The (11-1) facet of monoclinic KNaAl2Te2Se2 (space group C2/c) (against: water) was studied in band alignment in G0W0 (on r2SCAN's bands) (remark: about 0.6 eV less on a face of like energy; a learned potential puts a cut that couldn't be used 0.15 J/m² lower), where its G₀W₀ band-edge margin for HER at pH 7 equals 1.86 eV.